We ran DFT-PBE on Gd2ZnAl3 (P63/mmc) and found that its V/N is 20.4 Å^3/atom.

We ran DFT-PBE on RbPt₂O₃ (No. 166) and found that its calculated minimum direct band gap is 0.79 eV.

When SrMoSiO₅ (No. 15) is calculated with r2SCAN+U, the E_f is -2.87 eV/atom.

We ran DFT-r2SCAN on rhodium oxyhydroxide (No. 31) and found that its magnetic moment is 0.00 μ_B/atom.